DFT results

DFT (r2SCAN) gives Co6FeMo in #123 a maximum ρλ over the transport axes of 10.6 ×10⁻¹⁶ Ω m² and a spin polarization of the current of -48 %. DFT (r2SCAN) predicts that Pd2Co2ZrHf2As4 in #6 has a maximum ρλ over the transport axes of 193 ×10⁻¹⁶ Ω m². DFT (r2SCAN) predicts that NiMnScP2 in #119 has a maximum ρλ over the transport axes of 74.4 ×10⁻¹⁶ Ω m². DFT (r2SCAN) gives LaCuZn in Pnma a maximum ρλ over the transport axes of 28.8 ×10⁻¹⁶ Ω m². DFT (r2SCAN) predicts that BaSc2As2O in P4/mmm has a maximum ρλ over the transport axes of 76.6 ×10⁻¹⁶ Ω m². DFT (r2SCAN) predicts that La2Au12Si7 in P-3 has a maximum ρλ over the transport axes of 31.7 ×10⁻¹⁶ Ω m². DFT (r2SCAN) gives Zn15Pd2Mg2 in #166 a maximum ρλ over the transport axes of 18.8 ×10⁻¹⁶ Ω m². DFT (r2SCAN) gives Ag4YSi2 in #65 a maximum ρλ over the transport axes of 19.1 ×10⁻¹⁶ Ω m².